PBEsol+U predicts that the (110) surface of calcium pyrovanadate (Ca₂V₂O₇) (C2/m) (11.2 Å thick) has an EA of 2.86 eV. r²SCAN+rVV10 predicts that lead-site indium (site 2 of 2) in Pb₂TiSnO₆ (R3) (site fraction 1/8) has a total spin magnetic moment of the cell of 1 μB and a maximum local spin moment of 0.226 μB.